DFT results

gaseous GaCl2(dmp), name: dichloro(3-dimethylaminopropyl)gallium
functional: ωB97M-V without VV10//ωB97X-D3(BJ)
remark: not checked against measurements
isotropic static electronic polarizability: 18.1 Å³

gaseous Cu(OiPr), name: isopropoxocopper
functional: ωB97M-V without VV10//ωB97X-D3(BJ)
remark: not checked against measurements
isotropic static electronic polarizability: 10.2 Å³

gaseous SiH2(C2H4), name: (ethylene)dihydridosilicon
functional: ωB97M-V without VV10//ωB97X-D3(BJ)
remark: not checked against measurements
isotropic static electronic polarizability: 7.84 Å³

gaseous BCl(OtBu), name: (tert-butoxo)chloroboron
functional: ωB97M-V without VV10//ωB97X-D3(BJ)
remark: not checked against measurements
isotropic static electronic polarizability: 12.9 Å³

gaseous SbH2(SiMe3), name: dihydrido(trimethylsilyl)antimony
functional: ωB97M-V without VV10//ωB97X-D3(BJ)
remark: not checked against measurements
isotropic static electronic polarizability: 16.9 Å³

gaseous SnH3(vinyl), name: trihydrido(vinyl)tin
functional: ωB97M-V without VV10//ωB97X-D3(BJ)
remark: not checked against measurements
isotropic static electronic polarizability: 9.99 Å³

gaseous SbH2(OiPr), name: dihydrido(isopropoxo)antimony
functional: ωB97M-V without VV10//ωB97X-D3(BJ)
remark: not checked against measurements
isotropic static electronic polarizability: 12.7 Å³

gaseous Ir(thd), name: (2,2,6,6-tetramethyl-3,5-heptanedionato)iridium
functional: ωB97M-V without VV10//ωB97X-D3(BJ)
remark: not checked against measurements
isotropic static electronic polarizability: 28.3 Å³